Computed values

According to r2SCAN, TiNiBC (P4/nmm, no. 129) has a magnetic moment of 0.00 Bohr magnetons per atom. According to G0W0 from r²SCAN, anhydrite (calcium sulfate) has a minimum direct G0W0 band gap (r2SCAN starting point) of 10.20 eV and an E_g,dir − E_g (G0W0 on r2SCAN) of 0.52 eV. At the PBE level, MoPt3 (P63/mmc, no. 194) shows a volume of 15.6 Å³/atom. According to r2SCAN, Fe2Ru(CN)6 (P-31m, no. 162) has a volume of 13.6 Å³/atom. According to PBE, CrNbF6 (I4/mmm) has a magnetic moment of 0.00 Bohr magnetons per atom. At the PBEsol level, Ra2CaMoO6 (Fm-3m, no. 225) shows a volume of 15.0 Å³/atom. According to r2SCAN, GdRu2Si2 (I4/mmm, no. 139) has a volume of 16.7 Å³/atom. At the HSE06 level, rubidium hexafluorotantalate (RbTaF6) (Fm-3m, no. 225) shows a calculated bandgap of 8.86 eV.